Calculated properties

According to HSE06, a neutral Ta vacancy (site 1 of 5) in Ta₅C₂N₃ [Cm] (30-atom cell, from the pure elements) (remark: doubtful: it includes the strain energy of another functional's geometry) has a ΔEf of 4.18 eV.

According to MACE-MPA-0 (machine-learned potential), a neutral Co-on-Ir antisite in Sc4IrCo2 [R-3m] (28-atom cell, from the pure elements) has a ΔEf of 1.48 eV.

According to SevenNet-l3i5 (machine-learned potential), a neutral Ti-on-Si antisite defect in TiPtSi [Pnma] (24-atom cell, from the pure elements) has a ΔEf of 1.61 eV.

At the r2SCAN level, a neutral B interstitial in Ti5Si3 [I4/mcm] (32-atom cell, Si-rich) shows a ΔEf of 0.57 eV.

According to SG4, a neutral Pt vacancy in MgPt6Pd [Fm-3m] (32-atom cell, from the pure elements) (remark: doubtful: it includes the strain energy of another functional's geometry) has a ΔEf of 2.02 eV.

At the r2SCAN+SOC level, a neutral In vacancy in InCuGa₂O₄ [C2/m] (32-atom cell, from the pure elements) (remark: doubtful: it includes the strain energy of another functional's geometry) shows a ΔEf of 0.37 eV.

At the r2SCAN level, a neutral I-on-Br antisite defect in Na₃BrI₂ [Immm] (30-atom cell, from the pure elements) shows a ΔEf of 0.56 eV.

At the BEEF-vdW level, a neutral Ti-on-Zr antisite defect in ordered Zr₀.₅Ti₁.₅N [Amm2] (24-atom cell, from the pure elements) (remark: doubtful: it includes the strain energy of another functional's geometry) shows a ΔEf of -0.18 eV.